DFT results

formula & space group & case & method & remark & result & experiment \\
\hline
V4CrRu & Cmmm & (010) surface & RPA, on RPBE's structures & - & CO adsorption energy (RPA) -3.62 eV & - \\
monoclinic scandium zirconium nitride (Sc$_6$Zr$_2$N) & C2/c & - & DFT-r2SCAN & - & specific surface energy of the easiest face in its most favourable termination 1.23 J/m^2; work function ϕ of the energetically favoured termination of the easiest-to-form crystal face 3.21 eV & - \\
baddeleyite-type NbON & P2$_1$/c & - & G0W0@r2SCAN (with r2SCAN's spin-orbit coupling added) & - & calculated smallest direct gap from G0W0 with spin-orbit coupling 2.66 eV; smallest vertical gap minus band gap by single-shot GW including spin-orbit effects 0.17 eV & - \\
monoclinic Hf$_3$C$_2$O (10$\bar{2}$) & C2/m & - & r2SCAN+rVV10 & - & surface energy γ 2.17 J/m^2 & - \\
Lu2HgO4 & Fd-3m & - & DFT-r2SCAN & - & volume 15.0 Å^3/atom & - \\
orthorhombic BaBiO$_4$B & Pnma & - & DFT-r2SCAN & - & volume 15.5 Å^3/atom & - \\
orthorhombic calcium silicide (CaSi) & Pnma & treated as non-magnetic & DFT-r2SCAN & - & ρ 2.39 g/cm3; crystal binding energy relative to isolated atoms 3.98 eV/atom; DOS(E$_F$) 0.333 per eV per atom & CaSi (Cmcm): density 2.386 g/cm³ (X-ray) \\
rhombohedral B$_{13}$C$_2$ (0001) & R$\bar{3}$m & - & DFT-r2SCAN & - & surface energy γ 2.54 J/m^2 & - \\
In2TeSe & P-6m2 & (0001) surface & HSE06, as a correction to r2SCAN+rVV10 & from the mean of two unlike faces & ionization energy I from DFT-HSE06 5.15 eV; E$_{vac}$ − E$_{CBM}$ (HSE06, most stable face) 4.44 eV & - \\
orthorhombic strontium lead copper fluoride (Sr$_8$PbCu$_7$F$_{32}$) & Immm & - & r2SCANh & - & calculated energy gap including spin-orbit interaction 3.43 eV; ρ 4.68 g/cm3; formation energy with respect to competing phases 24 meV per atom & - \\
TmNiIn4 & Cmcm & - & DFT-r2SCAN & - & bulk modulus K 80 GPa & - \\
rhombohedral Re$_5$Co$_2$ intermetallic & R$\bar{3}$m & - & DFT-r2SCAN & - & total magnetic moment per atom 0.64 μ_B/atom & - \\
La3Si2O & P-1 & - & DFT-HSE06 & - & calculated electronic band gap 0.00 eV & - \\
rhombohedral calcium copper selenide (CaCu$_3$Se$_3$) & R$\bar{3}$ & (11$\bar{2}$6) slab & DFT-r2SCAN & - & surface energy γ 0.41 J/m^2 & - \\
triclinic lead manganese chromium oxide (Pb$_2$Mn$_2$CrO$_9$) & P$\bar{1}$ & neutral oxygen vacancy defect, oxygen chemical potential at its upper limit & r2SCAN+U & - & formation enthalpy 2.06 eV & - \\
LaSb3Se6 & P21/m & - & r2SCAN+rVV10 & - & ρ 5.61 g/cm3; formation energy with respect to competing phases 9 meV per atom; crystal binding energy relative to isolated atoms 3.66 eV/atom & - \\